crystal & space group & case & functional & remark & result \\
\hline
BaOsF$_6$ & R$\bar{3}$ & (11$\bar{2}$0) facet, 7.5 Å slab & PBEsol & - & CBM depth below vacuum 5.1 eV \\
LaAg$_8$Te$_6$ & R$\bar{3}$ & - & r2SCAN & - & density of states within about 0.4 eV of the Fermi energy 0.396 states/eV per atom \\
TiSn$_2$PtSe$_8$ & P3m1 & In$_{\mathrm{Sn}}$ center (site 1 of 2), 1 of 6 replaced & rVV10 & doubtful & net spin magnetisation per cell 0.125 Bohr magnetons; maximum site-projected spin moment 0.043 Bohr magnetons \\
ScTeSe$_4$ & C2/m & - & LDA & doubtful: it includes the strain energy of another functional's geometry & E$_f$ -0.6 eV per atom \\
HfZrTaSe$_6$ & P3m1 & Nb$_{\mathrm{Ta}}$ center, 1 of 4 replaced & rev-vdW-DF2 & - & density of states within about 0.4 eV of the Fermi energy 0.293 states/eV per atom \\
VZrCN & R-3m & (11-20) surface, 7.7 Å film & HSE06 & doubtful: it includes the strain energy of another functional's geometry & surface energy σ 2.4 J/m2 \\
FeCo$_7$Ni$_2$ & P3m1 & - & PBEsol & - & lattice parameter a 2.455 Å; unit-cell parameter c 19.98 Å \\
La3Rh7Au2 & C2/m & - & r²SCAN+SOC & - & density of states within about 0.4 eV of the Fermi energy 0.742 states/eV per atom \\
Sc4GaC2Bi & P-6m2 & neutral Sc vacancy (site 1 of 2), 32-atom cell, from the pure elements & PBEsol & - & formation energy E$_f$ 4.8 eV \\
MgRuIrGe & F-43m & - & PBEsol+DMFT & - & maximum long-time d-shell magnetic moment in the paramagnetic phase 0.070 Bohr magnetons; maximum equal-time d-shell moment 1.365 Bohr magnetons; QP mass enhancement 1.100 \\
TiAg2F8 & P-3m1 & - & rSCAN & doubtful: it includes the strain energy of another functional's geometry & E$_f$ -2.3 eV per atom \\
Ir$_2$CuZn$_5$ & I4/mmm & neutral Cu$_{\mathrm{Zn}}$ center (next to 4 Ir and 8 Zn), 32-atom supercell, elemental reference states & r²SCAN+SOC & - & formation energy E$_f$ -0.1 eV \\
Al$_4$PAs$_2$Sb & Amm2 & neutral Al$_{\mathrm{As}}$ center, 32-atom host supercell & PBEsol & - & calculated gap between the highest occupied and lowest unoccupied levels 0.000 eV \\
Ga$_3$PAs$_2$ & Cc & - & rSCAN & - & calculated bandgap 1.4 eV \\
YCoRuGe$_2$ & I$\bar{4}$m2 & (100) facet, 6.1 Å slab & HSE06 & doubtful: it includes the strain energy of another functional's geometry & surface energy σ 2.1 J/m2 \\
RbBa2TaO5 & Immm & (100) surface, 8.1 Å film & HSE06 & - & CBM depth below vacuum 0.8 eV \\